First-principles data

Formula & Space group & Theory & Orientation-averaged dn/dp [10⁻³ per GPa] & Maximum stress-optic constant C [per TPa] & Largest longitudinal-mode acousto-optic figure of merit [10⁻¹⁵ s³/kg] & Maximum Brillouin figure of merit n⁷p²/(ρv) [10⁻⁹ m² s/kg] \\
\hline
Sr2CeMnO6 & P21/c & PBEsol+U & -3.80 & 17.54 & 6.09 & 114 \\